DFT results

* polar orthorhombic Hf0.75Zr0.25O2 (space group 29) with cation-site Mg at 6.25% and compensating O vacancies on 3.12% of the O sublattice, zero stress, one Hf23Zr7Mg2O62 special quasirandom structure (SQS): PBEsol (remark: not checked against measurements) B_H 206 GPa, shear modulus G (VRH) 97 GPa
* polar orthorhombic Hf0.5Zr0.5O2 (space group 29) with cation-site Ho at 12.5% and compensating O vacancies on 3.12% of the O sublattice, zero stress, one Hf14Zr14Ho4O62 special quasirandom structure (SQS): HSE06 (remark: not checked against measurements) B_H 200 GPa, shear modulus G (VRH) 90 GPa
* polar orthorhombic (Pca21) HfO2 with Ba on 3.12% of the cation sites and Mo on 3.12% of the cation sites, zero stress, one Hf30BaMoO64 special quasirandom structure (SQS): r2SCAN+rVV10 (remark: not checked against measurements; uncertain, as one strain is very soft) B_H 198 GPa, shear modulus G (VRH) 107 GPa
* P21/c monoclinic phase of ZrO2 with Y dopants on 6.25% of cation sites and W co-dopants on 3.12%, zero stress, one Zr29Y2WO64 special quasirandom structure (SQS): r2SCAN+rVV10 (remark: not checked against measurements) B_H 159 GPa, shear modulus G (VRH) 90 GPa
* P42/nmc-phase HfO2 whose cation sites are 6.25% Li and whose O sites are 4.69% vacant, the vacancies compensating the dopant, zero stress, one Hf30Li2O61 special quasirandom structure (SQS): r2SCAN+rVV10 (remark: not checked against measurements; the tetragonal cell is distorted, and is tetragonal only on average) B_H 189 GPa, shear modulus G (VRH) 64 GPa
* O-deficient Sr-doped monoclinic HfO2 (P21/c), 3.12% of cations replaced by Sr, 1.56% of O sites vacant to balance the dopant and 1.56% more vacant and uncompensated, zero stress, one Hf31SrO62 special quasirandom structure (SQS): r2SCAN+rVV10 (remark: not checked against measurements) B_H 178 GPa, shear modulus G (VRH) 98 GPa
* P21/c monoclinic phase of HfO2 with Ba dopants on 3.12% of cation sites and W co-dopants on 3.12%, zero stress, one Hf30BaWO64 special quasirandom structure (SQS): r2SCAN+rVV10 (remark: not checked against measurements) B_H 168 GPa, shear modulus G (VRH) 98 GPa
* polar orthorhombic Hf0.5Zr0.5O2 (space group 29) with cation-site Tm at 12.5% and compensating O vacancies on 3.12% of the O sublattice, zero stress, one Hf14Zr14Tm4O62 special quasirandom structure (SQS): r2SCAN (remark: not checked against measurements) B_H 205 GPa, shear modulus G (VRH) 90 GPa
* polar orthorhombic (Pca21) Hf0.5Zr0.5O2 with La on 3.12% of the cation sites and P on 3.12% of the cation sites, zero stress, one Hf15Zr15LaPO64 special quasirandom structure (SQS): LDA (remark: not checked against measurements) B_H 213 GPa, shear modulus G (VRH) 100 GPa
* (Ge, Sn)-codoped t-ZrO2 (P42/nmc) with dopants on 3.12% and 3.12% of cation sites, respectively, zero stress, one Zr30GeSnO64 special quasirandom structure (SQS): r2SCAN+rVV10 (remark: not checked against measurements) B_H 187 GPa, shear modulus G (VRH) 67 GPa
* polar orthorhombic (Pca21) Hf0.5Zr0.5O2 with Ba on 3.12% of the cation sites and Ta on 6.25% of the cation sites, stress-free, one quasi-random Zr15Hf14Ta2BaO64 cell: LDA (remark: not checked against measurements) B_H 217 GPa, shear modulus G (VRH) 107 GPa
* polar orthorhombic Hf0.75Zr0.25O2 (space group 29) with cation-site Al at 6.25% and compensating O vacancies on 1.56% of the O sublattice, zero stress, one Hf23Zr7Al2O63 special quasirandom structure (SQS): PBEsol (remark: not checked against measurements) B_H 194 GPa, shear modulus G (VRH) 87 GPa